Relaxed structures from a DFT study of interstitial O near the interface of amorphous SiO2 on amorphous InGaZnO4 (model 2)

They can include metastable forms and reference structures, such as a clean host or a free molecule. Learned potentials proposed many of the starting structures, and made any amorphous part.

A periodic cell (Ga20In20O151Si35Zn20, charge +1, net moment 1 μB), relaxed in r2SCAN:
246
Lattice="11 0 0 0 11 0 0 0 26.7144" pbc="T T T"
In 0.025 9.003 0.012
O 7.009 1.465 0.134
In 8.441 5.832 0.087
O 3.518 8.992 0.14
Zn 9.038 1.128 0.214
O 7.269 3.964 0.516
Zn 10.667 3.514 0.597
O 6.717 6.923 0.736
Zn 5.905 0.197 0.944
O 6.806 9.494 0.881
O 9.756 10.502 0.951
Ga 2.585 10.473 1.086
Zn 2.66 7.505 1.22
O 9.745 7.725 1.204
Zn 2.147 2.523 1.487
O 3.943 6.183 1.745
O 9.563 2.37 1.795
O 1.436 9.172 1.801
O 4.266 10.98 1.782
O 1.022 4.06 2.009
O 9.101 5.298 2.101
O 1.679 0.826 2.152
In 8.52 9.15 2.187
Zn 10.637 0.663 2.396
Zn 10.714 6.543 2.351
In 7.898 3.441 2.544
O 4.778 3.043 2.614
O 3.506 3.391 2.596
In 5.739 6.65 2.574
O 1.483 6.867 2.933
In 2.842 5.348 3.345
O 6.827 1.899 3.397
O 7.502 7.627 3.434
Ga 4.62 10.277 3.475
O 9.145 10.653 3.526
O 6.767 5.07 3.648
Ga 1.652 8.621 3.632
O 3.549 8.795 3.735
In 0.027 3.598 3.769
Ga 8.498 5.962 3.845
O 6.434 10.161 3.76
O 0.214 1.634 4.216
Ga 7.641 0.511 4.268
Zn 1.988 0.842 4.263
O 9.131 4.043 4.414
O 4.468 6.346 4.426
O 10.081 6.709 4.418
O 3.926 0.642 4.508
Zn 5.284 2.172 4.562
O 0.992 10.044 4.645
O 1.574 4.602 5.01
Zn 6.886 8.636 5.112
Zn 10.219 0.137 5.17
O 4.439 3.749 5.342
Ga 5.718 5.17 5.319
O 1.787 7.771 5.542
Ga 3.722 7.782 5.497
O 8.644 1.271 5.65
O 5.054 9.055 5.993
Ga 2.752 3.598 6.135
O 6.655 6.735 6.113
O 8.232 9.585 6.133
In 0.203 6.365 6.156
O 6.03 1.184 6.275
O 2.378 1.778 6.288
In 9.013 3.224 6.403
O 6.963 4.206 6.427
Ga 1.103 9.466 6.487
In 4.27 0.081 6.581
O 3.987 6.695 7.037
O 0.012 10.963 6.963
O 9.513 5.286 7.106
Zn 7.819 0.377 7.26
Ga 7.709 5.783 7.332
O 2.703 9.836 7.293
Ga 0.893 1.492 7.435
O 10.91 3.04 7.355
O 10.843 8.313 7.433
Zn 6.208 2.723 7.484
Zn 5.587 7.76 7.509
Ga 9.018 8.847 7.594
O 2.88 4.12 7.872
O 8.075 2.263 8.137
O 1.056 6.07 8.163
O 8.183 7.391 8.347
Ga 2.97 5.97 8.366
O 4.408 0.608 8.648
Zn 10.969 4.491 8.679
O 8.351 10.138 8.792
Zn 3.341 2.519 8.903
O 1.668 1.458 9.095
O 5.385 3.058 9.141
O 7.161 5.24 9.075
O 5.41 8.729 9.081
Ga 0.646 7.817 9.241
In 3.534 9.697 9.223
O 2.55 7.728 9.543
Ga 8.601 2.683 9.846
O 4.143 5.756 9.832
Ga 8.687 6.178 9.825
Ga 5.641 4.675 9.98
O 0.501 9.578 10.033
Zn 9.823 10.575 10.024
O 9.982 1.507 10.144
O 9.475 4.384 10.139
O 10.305 7.068 10.227
In 7.015 8.959 10.337
In 5.194 1.313 10.542
Ga 0.704 1.998 10.543
O 1.021 3.828 10.829
O 3.598 2.606 10.892
O 7.364 2.151 11.128
O 3.49 10.592 11.103
Ga 3.681 7.076 11.159
O 7.859 7.124 11.188
O 6.089 10.614 11.359
O 8.73 9.744 11.528
Ga 2.704 3.929 11.691
O 5.885 4.747 11.799
In 1.549 10.117 11.762
Zn 10.564 4.681 11.918
O 5.281 7.865 11.895
O 0.898 1.103 12.12
O 2.969 5.691 12.264
In 9.645 7.953 12.262
O 2.679 8.267 12.277
In 7.636 0.402 12.466
Zn 6.933 3.391 12.695
O 10.765 6.311 12.846
In 6.679 6.423 12.804
In 4.371 9.625 12.821
Zn 1.45 7.047 13.202
O 0.29 9.067 13.318
O 6.159 1.833 13.475
O 2.565 3.43 13.457
O 8.088 4.761 13.515
O 10.338 3.482 13.605
O 9.014 0.767 13.844
O 8.15 7.608 13.838
O 2.438 10.477 13.817
In 0.932 2.109 13.916
O 5.604 10.476 14.221
In 3.459 5.08 14.293
O 5.274 6.22 14.434
Si 1.127 9.855 14.506
Si 9.175 4.125 14.571
Si 5.604 1 14.768
O 0.168 0.078 15.015
O 2.16 6.511 15.095
Si 9.523 0.019 15.151
O 4.146 1.542 15.233
O 8.925 9.546 15.327
O 8.286 3.06 15.415
Si 8.161 8.138 15.368
O 4.019 8.244 15.615
O 9.855 5.045 15.74
Si 5.292 7.241 15.73
O 1.629 2.471 15.759
O 6.6 8.142 15.828
O 1.422 8.916 15.778
O 6.599 1.184 16.049
Si 2.516 7.774 16.072
Si 3.158 2.413 16.152
O 3.871 3.987 16.171
O 9.193 0.833 16.496
Si 7.984 1.898 16.493
O 8.911 7.286 16.496
O 5.069 6.232 16.977
Si 9.401 5.867 17.067
Si 4.634 4.752 17.448
O 3.179 1.943 17.683
O 2.557 7.523 17.651
O 5.905 3.905 17.882
O 8.204 5.122 17.862
O 7.986 2.474 17.999
O 10.558 6.163 18.157
O 0.753 0.772 18.408
Si 7.402 3.882 18.507
O 3.61 4.834 18.665
Si 2.018 1.767 18.79
O 1.389 3.183 19.249
Si 2.569 7.919 19.222
O 9.87 9.765 19.249
O 2.985 9.454 19.489
Si 10.851 0.047 19.561
Si 10.845 6.543 19.714
O 1.115 7.533 19.787
O 2.884 1.087 19.982
O 3.632 7.037 20.041
O 7.402 3.936 20.116
Si 3.778 5.444 20.167
O 9.906 1.129 20.339
O 9.669 7.415 20.43
O 0.111 5.142 20.504
Si 2.548 10.613 20.545
Si 1.242 3.984 20.648
Si 9.277 8.981 20.588
O 0.949 10.518 20.645
O 5.239 5.22 20.741
O 7.682 9.039 20.944
O 2.635 4.725 21.045
Si 6.5 4.453 21.359
Si 9.366 0.583 21.775
O 0.956 2.854 21.77
O 9.798 9.972 21.826
O 7.744 0.529 21.874
O 3.18 10.507 22.002
O 5.917 3.202 22.201
Si 7.223 10 22.199
O 7.309 5.478 22.279
O 5.632 9.853 22.309
O 10.003 1.508 22.935
Si 4.404 10.607 23.023
Si 0.431 2.247 23.157
O 4.914 1.088 23.408
O 9.599 4.964 23.401
O 8.824 7.394 23.363
Si 8.252 5.876 23.524
Si 5.354 2.622 23.577
O 7.829 9.724 23.691
O 1.358 1.184 23.987
O 3.99 3.375 24.114
O 0.457 3.451 24.226
O 0.93 5.989 24.252
Si 8.87 8.671 24.357
O 3.889 9.923 24.388
Si 10.771 4.874 24.48
O 6.506 2.838 24.715
O 3.209 7.346 24.761
O 10.312 9.178 24.809
O 7.566 5.65 24.943
Si 2.057 6.364 25.348
O 5.578 8.304 25.433
Si 3.996 8.643 25.352
Si 1.221 1.238 25.608
Si 3.497 3.533 25.639
O 8.163 8.2 25.776
O 2.768 4.954 25.867
O 10.245 4.905 26.041
O 10.826 1.806 26.215
O 2.409 2.353 26.171
O 1.573 10.798 26.248
Si 6.401 2.93 26.334
Si 6.736 8.261 26.522
O 4.788 3.201 26.595
O 1.313 7.131 26.567

A periodic cell (Ga20In20O151Si35Zn20), relaxed in r2SCAN:
246
Lattice="11 0 0 0 11 0 0 0 26.7144" pbc="T T T"
In 0.058 9.026 0.032
O 7.037 1.498 0.128
In 8.423 5.878 0.098
O 3.507 9.04 0.145
Zn 9.032 1.113 0.206
O 7.24 4.014 0.52
Zn 10.661 3.516 0.583
O 6.727 7.022 0.758
O 6.857 9.615 0.956
O 9.787 10.504 0.968
Ga 2.623 10.526 1.105
Zn 2.692 7.561 1.239
O 9.767 7.71 1.19
Zn 6.115 0.441 1.441
Zn 2.26 2.595 1.583
O 3.947 6.193 1.702
O 9.569 2.365 1.776
O 1.465 9.204 1.815
O 4.305 10.969 1.839
O 0.98 4.107 1.988
O 1.685 0.868 2.131
O 9.091 5.283 2.083
In 8.547 9.109 2.209
Zn 10.731 6.477 2.303
Zn 10.643 0.674 2.384
In 7.881 3.385 2.521
In 5.748 6.544 2.558
O 4.752 3.251 2.923
O 1.476 6.863 2.922
O 6.826 1.658 3.111
O 3.283 3.287 3.065
In 2.815 5.309 3.247
O 7.501 7.565 3.445
Ga 4.583 10.178 3.492
O 9.123 10.604 3.549
Ga 1.636 8.606 3.633
O 6.795 5.006 3.652
O 3.542 8.682 3.721
In 0.048 3.596 3.77
Ga 8.515 5.915 3.831
O 6.396 10.079 3.802
Zn 1.991 0.874 4.232
O 0.202 1.624 4.199
Ga 7.59 0.446 4.296
Zn 5.162 2.117 4.425
O 9.132 3.992 4.385
O 4.442 6.216 4.423
O 10.091 6.667 4.402
O 3.881 0.533 4.535
O 0.99 10.031 4.642
Zn 10.219 0.13 5.143
O 1.532 4.63 5.079
Zn 6.866 8.56 5.116
Ga 5.721 5.081 5.309
Ga 3.706 7.68 5.472
O 1.777 7.757 5.55
O 8.632 1.259 5.608
O 4.56 3.634 5.723
O 5.011 8.976 5.994
In 0.233 6.319 6.122
O 6.615 6.687 6.124
O 8.176 9.566 6.143
O 6.053 1.112 6.157
Ga 2.745 3.603 6.156
O 2.345 1.786 6.278
In 9.008 3.19 6.388
O 7.056 4.189 6.391
Ga 1.095 9.454 6.477
In 4.294 0.016 6.558
O 3.941 6.644 7.047
O 10.985 10.947 6.95
O 9.543 5.27 7.098
Zn 7.79 0.369 7.234
Zn 6.097 2.732 7.317
Ga 7.731 5.764 7.306
O 2.673 9.855 7.311
Ga 0.89 1.463 7.427
O 10.852 2.976 7.406
O 10.832 8.31 7.43
Zn 5.546 7.698 7.512
Ga 9.013 8.838 7.577
O 2.728 4.093 7.928
O 8.005 2.224 8.109
O 1.03 6.092 8.184
O 8.195 7.371 8.331
Ga 2.932 5.933 8.381
O 4.434 0.584 8.613
Zn 10.959 4.488 8.631
O 8.336 10.117 8.79
Zn 3.32 2.498 8.889
O 5.364 3.063 9.047
O 1.658 1.415 9.101
O 7.162 5.226 9.054
O 5.398 8.694 9.074
Ga 0.628 7.804 9.225
In 3.531 9.684 9.209
O 2.54 7.724 9.564
Ga 8.579 2.675 9.787
O 4.133 5.739 9.827
Ga 8.683 6.164 9.808
Ga 5.632 4.654 9.935
O 0.473 9.559 10.036
Zn 9.81 10.567 10.005
O 9.468 4.368 10.124
O 9.948 1.498 10.152
O 10.296 7.056 10.237
In 7.018 8.956 10.302
In 5.249 1.329 10.459
Ga 0.676 1.985 10.526
O 1.024 3.799 10.85
O 3.644 2.602 10.873
O 7.342 2.148 11.093
Ga 3.668 7.073 11.145
O 3.474 10.578 11.083
O 7.85 7.12 11.168
O 6.081 10.614 11.33
O 8.72 9.739 11.524
Ga 2.72 3.904 11.672
In 1.541 10.105 11.742
O 5.891 4.737 11.761
Zn 10.561 4.674 11.896
O 5.268 7.856 11.888
O 0.883 1.09 12.107
O 2.958 5.676 12.249
In 9.641 7.943 12.238
O 2.675 8.258 12.29
In 7.63 0.399 12.439
Zn 6.93 3.389 12.666
O 10.752 6.295 12.849
In 6.671 6.417 12.774
In 4.371 9.634 12.788
Zn 1.438 7.035 13.181
O 0.279 9.063 13.306
O 2.594 3.408 13.445
O 6.179 1.836 13.476
O 8.081 4.747 13.515
O 10.339 3.473 13.606
O 8.989 0.756 13.844
O 8.148 7.594 13.824
O 2.427 10.487 13.805
In 0.943 2.102 13.893
O 5.595 10.479 14.204
In 3.458 5.078 14.268
O 5.276 6.211 14.418
Si 1.119 9.853 14.487
Si 9.175 4.117 14.568
Si 5.611 1 14.756
O 0.158 0.073 15.005
Si 9.515 0.008 15.143
O 2.155 6.499 15.085
O 4.155 1.549 15.227
Si 8.154 8.127 15.35
O 8.932 9.528 15.324
O 8.293 3.057 15.428
O 4.015 8.237 15.593
O 1.633 2.471 15.742
O 9.854 5.042 15.739
Si 5.29 7.239 15.707
O 6.591 8.151 15.803
O 1.419 8.912 15.758
O 6.597 1.174 16.047
Si 2.512 7.768 16.049
Si 3.162 2.422 16.135
O 3.873 3.997 16.16
O 9.188 0.817 16.494
Si 7.982 1.888 16.494
O 8.878 7.268 16.492
O 5.08 6.237 16.962
Si 9.399 5.862 17.066
Si 4.644 4.757 17.434
O 2.558 7.522 17.629
O 3.182 1.966 17.672
O 5.914 3.909 17.867
O 8.225 5.101 17.881
O 7.977 2.455 18.005
O 10.555 6.187 18.152
O 0.762 0.797 18.401
Si 7.402 3.868 18.514
O 3.63 4.847 18.66
Si 2.028 1.79 18.784
Si 2.578 7.935 19.194
O 1.405 3.204 19.255
O 9.876 9.794 19.25
O 2.997 9.473 19.445
Si 10.867 0.069 19.557
Si 10.854 6.567 19.708
O 1.127 7.554 19.769
O 2.9 1.102 19.967
O 3.645 7.061 20.017
O 7.388 3.925 20.122
Si 3.798 5.47 20.157
O 9.941 1.161 20.34
O 9.687 7.445 20.432
O 0.128 5.167 20.497
Si 2.571 10.623 20.519
Si 9.295 9.012 20.599
O 0.973 10.524 20.624
Si 1.261 4.009 20.654
O 5.26 5.263 20.734
O 2.654 4.756 21.038
O 7.704 9.073 20.964
Si 6.504 4.476 21.37
Si 9.396 0.618 21.779
O 0.983 2.886 21.782
O 9.831 10.008 21.823
O 7.773 0.57 21.86
O 3.217 10.501 21.964
O 5.889 3.248 22.218
Si 7.252 10.046 22.218
O 7.338 5.494 22.275
O 5.665 9.882 22.334
O 10.035 1.54 22.937
Si 4.412 10.626 23.021
Si 0.458 2.287 23.179
O 4.901 1.119 23.381
O 9.631 5.051 23.402
O 8.787 7.459 23.372
Si 8.26 5.926 23.532
Si 5.335 2.649 23.594
O 7.878 9.807 23.704
O 1.39 1.236 24.011
O 3.97 3.386 24.141
O 0.46 3.503 24.226
O 0.968 6.028 24.271
Si 8.877 8.721 24.388
O 3.863 9.939 24.365
Si 10.789 4.931 24.497
O 6.489 2.868 24.723
O 3.266 7.365 24.797
O 10.339 9.181 24.82
O 7.571 5.691 24.943
Si 2.095 6.395 25.375
Si 4.015 8.697 25.374
O 5.606 8.432 25.478
Si 1.227 1.269 25.638
Si 3.495 3.547 25.676
O 8.16 8.289 25.805
O 2.786 4.979 25.89
O 10.242 4.945 26.045
O 10.806 1.82 26.186
O 2.394 2.394 26.22
Si 6.4 2.942 26.349
O 1.589 10.827 26.261
O 4.783 3.196 26.624
O 1.341 7.161 26.584
Si 6.749 8.399 26.59

A periodic cell (Ga20In20O151Si35Zn20, charge +2, net moment 2 μB), relaxed in r2SCAN:
246
Lattice="11 0 0 0 11 0 0 0 26.7144" pbc="T T T"
O 7.093 1.391 0.05
In 8.422 5.767 0.049
In 0.062 9.036 0.012
Zn 9.091 1.15 0.199
O 3.537 8.948 0.192
O 7.292 3.896 0.436
Zn 10.757 3.522 0.605
O 6.702 6.884 0.778
Zn 5.963 0.15 0.873
O 6.867 9.453 0.934
O 9.831 10.547 0.968
Ga 2.612 10.547 1.107
Zn 2.573 7.544 1.205
O 4.435 4.822 1.326
O 9.867 7.774 1.269
Zn 2.417 2.695 1.592
O 4.32 0.033 1.732
O 9.586 2.432 1.827
O 4.024 6.137 1.761
O 1.45 9.252 1.826
O 1.779 0.983 2.137
O 1.059 4.101 2.055
O 9.075 5.328 2.075
In 8.631 9.185 2.208
O 3.88 3.884 2.316
Zn 10.804 6.505 2.34
Zn 10.683 0.734 2.381
In 7.862 3.495 2.498
In 5.855 6.826 2.69
O 1.641 6.883 2.881
O 6.657 2.006 3.299
Ga 4.621 10.355 3.444
O 7.622 7.705 3.512
O 9.087 10.767 3.497
In 2.831 5.301 3.574
Ga 1.673 8.65 3.638
In 10.952 3.575 3.724
O 6.756 5.144 3.663
O 3.575 8.854 3.716
Ga 8.553 5.976 3.845
O 6.412 10.228 3.803
Ga 7.57 0.65 4.174
Zn 1.951 0.853 4.248
O 0.183 1.625 4.228
O 9.072 4.067 4.405
O 4.495 6.46 4.403
O 10.19 6.662 4.364
O 3.887 0.706 4.469
Zn 5.194 2.256 4.552
O 0.963 10.056 4.64
O 1.473 4.6 5.096
Zn 10.132 0.137 5.166
O 4.28 3.876 5.158
Zn 6.912 8.739 5.156
Ga 5.702 5.242 5.328
O 1.795 7.789 5.521
Ga 3.724 7.865 5.511
O 8.562 1.339 5.602
O 5.054 9.114 6.032
O 5.953 1.28 6.246
Ga 2.692 3.587 6.164
In 0.212 6.338 6.171
O 6.668 6.812 6.155
O 8.3 9.629 6.167
O 2.366 1.767 6.32
In 8.991 3.259 6.403
O 6.873 4.261 6.456
Ga 1.081 9.479 6.478
In 4.224 0.141 6.559
O 3.976 6.697 7.013
O 10.954 10.96 6.954
O 9.486 5.287 7.102
Zn 7.797 0.401 7.22
O 2.681 9.862 7.282
Ga 0.854 1.473 7.44
O 10.888 3.032 7.387
Ga 7.703 5.826 7.356
Zn 6.18 2.745 7.505
Zn 5.559 7.783 7.52
O 10.874 8.316 7.485
Ga 9.058 8.887 7.638
O 2.905 4.12 7.882
O 8.049 2.274 8.123
O 1.049 6.068 8.22
Ga 2.97 5.977 8.36
O 8.302 7.397 8.421
O 4.414 0.63 8.645
Zn 0 4.46 8.718
O 8.316 10.162 8.816
Zn 3.328 2.498 8.896
O 1.658 1.409 9.09
O 7.129 5.306 9.096
O 5.387 8.704 9.117
O 5.385 3.069 9.178
In 3.537 9.732 9.206
Ga 0.672 7.821 9.267
O 2.561 7.767 9.541
Ga 8.564 2.675 9.837
O 4.119 5.764 9.84
Ga 8.667 6.17 9.884
Ga 5.622 4.695 9.988
Zn 9.791 10.618 10.039
O 9.972 1.538 10.137
O 0.425 9.552 10.099
O 9.425 4.387 10.159
In 7.006 8.999 10.334
O 10.362 7.036 10.367
Ga 0.711 1.985 10.528
In 5.164 1.335 10.558
O 0.989 3.83 10.785
O 3.542 2.618 10.886
O 7.343 2.16 11.14
Ga 3.697 7.104 11.146
O 3.48 10.631 11.095
O 7.878 7.173 11.228
O 6.059 10.629 11.382
O 8.695 9.814 11.559
Ga 2.673 3.972 11.664
O 5.865 4.775 11.807
In 1.553 10.135 11.76
Zn 10.469 4.518 11.904
O 5.288 7.874 11.918
O 0.856 1.101 12.118
O 2.939 5.73 12.263
In 9.585 8.076 12.314
O 2.697 8.309 12.251
In 7.583 0.441 12.507
O 10.826 6.325 12.542
Zn 6.905 3.41 12.687
In 6.669 6.436 12.819
In 4.389 9.659 12.803
Zn 1.496 7.09 13.176
O 2.518 3.459 13.429
O 0.302 8.965 13.366
O 6.121 1.872 13.495
O 8.106 4.758 13.479
O 10.356 3.522 13.627
O 9.007 0.825 13.841
O 2.398 10.482 13.807
In 0.941 2.092 13.913
O 8.209 7.539 13.883
O 5.602 10.505 14.229
In 3.439 5.071 14.298
O 5.262 6.194 14.443
Si 1.113 9.841 14.526
Si 9.158 4.14 14.58
Si 5.58 1.028 14.788
O 0.134 0.059 14.991
O 2.116 6.539 15.048
Si 9.493 0.044 15.139
O 4.112 1.548 15.243
O 8.862 9.577 15.259
O 8.29 3.076 15.425
Si 8.161 8.144 15.392
O 4.008 8.219 15.619
O 9.822 5.124 15.701
Si 5.278 7.216 15.74
O 1.601 2.472 15.757
O 6.593 8.113 15.812
O 1.43 8.94 15.814
O 6.581 1.218 16.06
Si 2.5 7.768 16.078
Si 3.124 2.408 16.176
O 3.827 3.987 16.185
O 9.173 0.833 16.497
Si 7.976 1.912 16.506
O 8.943 7.361 16.546
O 5.052 6.216 16.988
Si 9.381 5.901 17.071
Si 4.611 4.737 17.462
O 2.533 7.472 17.645
O 3.145 1.915 17.695
O 8.145 5.153 17.791
O 5.886 3.879 17.864
O 8 2.5 18
O 10.53 6.117 18.179
O 0.732 0.741 18.444
Si 7.386 3.905 18.482
O 3.6 4.809 18.686
Si 2.002 1.73 18.823
Si 2.545 7.887 19.22
O 1.386 3.153 19.273
O 9.858 9.728 19.287
O 2.954 9.425 19.474
Si 10.837 0.011 19.602
Si 10.828 6.505 19.737
O 1.092 7.502 19.783
O 2.879 1.044 20.004
O 3.609 7.016 20.045
O 7.414 3.989 20.082
Si 3.764 5.425 20.188
O 9.889 1.087 20.382
O 0.104 5.108 20.525
O 9.655 7.374 20.456
Si 9.269 8.941 20.627
Si 2.539 10.567 20.561
Si 1.238 3.953 20.672
O 0.941 10.484 20.68
O 5.231 5.223 20.755
O 7.677 8.994 20.99
O 2.628 4.699 21.067
Si 6.506 4.456 21.34
Si 9.361 0.538 21.823
O 0.951 2.817 21.787
O 7.739 0.48 21.936
O 9.794 9.927 21.867
O 3.183 10.425 22.012
O 5.944 3.167 22.134
O 7.321 5.467 22.269
Si 7.22 9.948 22.251
O 5.632 9.78 22.358
O 10.012 1.463 22.976
Si 4.402 10.561 23.037
Si 0.436 2.214 23.179
O 4.915 1.056 23.353
O 9.606 4.94 23.412
O 8.851 7.364 23.389
Si 5.388 2.579 23.508
Si 8.257 5.851 23.519
O 7.819 9.671 23.748
O 1.38 1.17 24.015
O 4.037 3.352 24.055
O 0.462 3.428 24.237
O 0.969 5.952 24.233
Si 8.884 8.631 24.391
O 3.905 9.925 24.439
Si 10.79 4.858 24.478
O 6.571 2.781 24.622
O 3.25 7.34 24.772
O 10.317 9.171 24.829
O 7.534 5.622 24.921
Si 2.103 6.328 25.32
Si 4.024 8.633 25.387
O 5.611 8.318 25.483
Si 1.258 1.255 25.637
Si 3.546 3.477 25.582
O 2.854 4.928 25.815
O 8.202 8.123 25.824
O 10.266 4.903 26.042
O 10.862 1.819 26.245
O 2.433 2.371 26.178
Si 6.466 2.838 26.238
O 1.609 10.803 26.266
O 4.842 3 26.495
O 1.332 7.078 26.54
Si 6.772 8.228 26.567

A periodic cell (Ga20In20O151Si35Zn20, charge +2, net moment 2 μB), relaxed in r2SCAN:
246
Lattice="11 0 0 0 11 0 0 0 26.7144" pbc="T T T"
In 0.049 9.002 0.021
O 7.088 1.471 0.127
In 8.47 5.865 0.094
Zn 9.112 1.162 0.233
O 3.551 8.921 0.171
O 7.347 3.956 0.493
Zn 10.722 3.561 0.596
O 6.684 6.908 0.745
Zn 5.942 0.183 0.861
O 6.827 9.486 0.856
O 9.802 10.534 0.967
Ga 2.63 10.43 1.085
Zn 2.633 7.442 1.23
O 9.745 7.768 1.229
Zn 2.136 2.461 1.468
O 4.314 10.984 1.737
O 3.896 6.084 1.802
O 1.443 9.163 1.792
O 9.672 2.472 1.859
O 1.292 4.029 2.14
O 9.117 5.338 2.122
O 1.746 0.792 2.191
In 8.514 9.196 2.187
O 4.769 3.682 2.266
Zn 10.686 0.645 2.424
O 4.112 2.657 2.38
Zn 10.67 6.642 2.448
In 7.914 3.49 2.546
In 5.703 6.704 2.582
O 1.476 6.887 2.943
O 6.716 2.01 3.378
In 2.794 5.357 3.444
O 7.483 7.676 3.423
Ga 4.624 10.327 3.461
O 9.098 10.736 3.494
O 6.74 5.112 3.636
Ga 1.658 8.642 3.64
In 10.986 3.564 3.733
O 3.548 8.849 3.73
O 6.434 10.226 3.755
Ga 8.461 6.007 3.871
Ga 7.6 0.618 4.214
O 0.195 1.613 4.219
Zn 1.97 0.83 4.333
O 9.11 4.07 4.417
O 4.457 6.438 4.421
O 10.043 6.761 4.447
O 3.923 0.658 4.526
O 0.947 10.04 4.643
Zn 5.262 2.193 4.694
O 4.253 3.845 5.03
O 1.484 4.624 5.032
Zn 6.911 8.696 5.112
Zn 10.143 0.112 5.184
Ga 5.66 5.228 5.301
O 1.786 7.776 5.538
Ga 3.715 7.844 5.525
O 8.595 1.328 5.625
O 5.076 9.091 5.998
Ga 2.693 3.607 6.109
O 6.666 6.771 6.072
O 8.297 9.617 6.112
In 0.17 6.358 6.183
O 5.991 1.242 6.312
O 2.341 1.791 6.266
In 9.011 3.264 6.421
O 6.821 4.221 6.419
Ga 1.078 9.467 6.489
In 4.274 0.069 6.607
O 4.016 6.706 7.024
O 10.988 10.974 6.954
O 9.445 5.301 7.075
Zn 7.858 0.404 7.264
Ga 7.655 5.796 7.32
O 2.695 9.819 7.275
Ga 0.86 1.506 7.434
O 10.919 3.082 7.366
O 10.837 8.305 7.438
Zn 5.614 7.784 7.509
Zn 6.214 2.737 7.564
Ga 9.008 8.849 7.604
O 2.988 4.126 7.816
O 8.085 2.293 8.134
O 1.066 6.035 8.153
O 8.137 7.407 8.34
Ga 2.987 5.982 8.352
O 4.383 0.608 8.658
Zn 0.043 4.455 8.793
O 8.344 10.154 8.781
Zn 3.348 2.518 8.892
O 1.669 1.468 9.071
O 7.138 5.237 9.059
O 5.394 8.745 9.078
O 5.386 3.036 9.213
Ga 0.643 7.819 9.246
In 3.509 9.697 9.232
O 2.543 7.722 9.52
O 4.136 5.754 9.83
Ga 8.669 6.174 9.81
Ga 8.607 2.677 9.865
Ga 5.636 4.678 10.002
O 0.504 9.582 10.03
Zn 9.812 10.57 10.034
O 10 1.504 10.103
O 9.454 4.387 10.147
O 10.286 7.068 10.195
In 6.985 8.946 10.361
Ga 0.72 1.983 10.54
In 5.136 1.296 10.597
O 0.996 3.84 10.773
O 3.527 2.591 10.886
O 7.382 2.142 11.145
O 3.482 10.596 11.113
Ga 3.681 7.071 11.164
O 7.847 7.11 11.183
O 6.076 10.611 11.373
O 8.717 9.735 11.52
Ga 2.674 3.944 11.683
O 5.875 4.74 11.813
In 1.537 10.114 11.776
Zn 10.53 4.666 11.93
O 5.28 7.865 11.891
O 0.887 1.103 12.12
O 2.962 5.692 12.263
In 9.632 7.946 12.26
O 2.673 8.265 12.264
In 7.622 0.395 12.478
Zn 6.937 3.384 12.703
O 10.768 6.311 12.816
In 6.675 6.415 12.816
In 4.356 9.612 12.844
Zn 1.444 7.048 13.212
O 0.286 9.054 13.323
O 2.521 3.44 13.444
O 6.128 1.83 13.463
O 8.092 4.763 13.503
O 10.331 3.479 13.598
O 9.02 0.773 13.832
O 8.145 7.606 13.833
O 2.428 10.466 13.82
In 0.915 2.099 13.927
O 5.598 10.476 14.226
In 3.441 5.066 14.304
O 5.26 6.208 14.434
Si 1.118 9.845 14.516
Si 9.172 4.126 14.57
Si 5.588 1.002 14.77
O 0.159 0.073 15.013
Si 9.513 0.022 15.146
O 2.151 6.512 15.094
O 4.128 1.539 15.235
O 8.9 9.555 15.31
O 8.275 3.061 15.401
Si 8.157 8.137 15.365
O 4.014 8.239 15.61
O 9.856 5.045 15.732
Si 5.282 7.228 15.733
O 1.617 2.466 15.764
O 6.598 8.119 15.83
O 1.417 8.913 15.788
O 6.59 1.194 16.042
Si 2.513 7.77 16.079
Si 3.143 2.401 16.166
O 3.851 3.978 16.182
O 9.185 0.838 16.488
Si 7.977 1.905 16.488
O 8.936 7.298 16.482
O 5.047 6.223 16.978
Si 9.401 5.873 17.059
Si 4.621 4.743 17.456
O 3.165 1.923 17.694
O 2.56 7.519 17.656
O 8.182 5.139 17.827
O 5.896 3.899 17.88
O 7.989 2.487 17.989
O 10.547 6.149 18.165
O 0.746 0.757 18.44
Si 7.399 3.895 18.49
O 3.608 4.821 18.683
Si 2.016 1.749 18.813
Si 2.566 7.908 19.231
O 1.39 3.167 19.272
O 9.868 9.753 19.282
O 2.98 9.443 19.507
Si 10.851 0.033 19.595
Si 10.841 6.53 19.72
O 1.11 7.521 19.788
O 2.886 1.072 20.005
O 7.42 3.966 20.097
O 3.627 7.025 20.053
Si 3.777 5.434 20.183
O 9.903 1.108 20.383
O 9.666 7.395 20.446
O 0.111 5.132 20.515
Si 9.277 8.959 20.614
Si 2.549 10.598 20.568
Si 1.243 3.977 20.663
O 0.95 10.508 20.681
O 5.238 5.213 20.764
O 7.683 9.015 20.977
O 2.636 4.714 21.064
Si 6.513 4.445 21.348
Si 9.371 0.553 21.816
O 0.949 2.856 21.798
O 7.748 0.501 21.931
O 9.799 9.941 21.862
O 3.187 10.488 22.025
O 5.955 3.162 22.162
Si 7.226 9.969 22.235
O 7.317 5.45 22.3
O 5.636 9.816 22.352
O 10.019 1.472 22.98
Si 4.409 10.588 23.046
Si 0.439 2.23 23.176
O 4.934 1.067 23.422
O 9.612 4.928 23.422
O 8.855 7.356 23.386
Si 5.404 2.595 23.544
Si 8.265 5.843 23.537
O 7.827 9.679 23.73
O 1.388 1.178 24.003
O 4.052 3.375 24.084
O 0.964 5.957 24.233
O 0.459 3.419 24.27
Si 8.887 8.636 24.372
O 3.893 9.928 24.431
Si 10.796 4.859 24.485
O 6.579 2.807 24.669
O 3.23 7.336 24.748
O 10.318 9.166 24.835
O 7.585 5.616 24.962
Si 2.084 6.347 25.329
O 5.598 8.295 25.417
Si 4.013 8.623 25.358
Si 1.292 1.236 25.619
Si 3.564 3.533 25.605
O 8.185 8.137 25.797
O 2.816 4.942 25.851
O 10.293 4.931 26.062
O 2.497 2.342 26.175
O 10.932 1.824 26.303
Si 6.492 2.932 26.281
O 1.63 10.791 26.257
O 4.877 3.202 26.54
O 1.328 7.106 26.548
Si 6.743 8.236 26.516
